According to DFT (LDA), trigonal AlGa7As4Sb4 (P3m1) has an energy of mixing from Ga2AsSb and Al2AsSb in the P3m1 structure of 6.516 meV/atom.
According to DFT (LDA), trigonal Al3GaAs2Sb2 (P3m1) has an energy of mixing from Ga2AsSb and Al2AsSb in the P3m1 structure of 2.948 meV/atom.